Computed values

When LiCu5I6 (P3m1) is calculated with r2SCAN+rVV10, the ⟨q_Bader⟩(Li) is 0.87 e, the ⟨q_Bader⟩(Cu) is 0.35 e and the ⟨q_Bader⟩(I) is -0.43 e.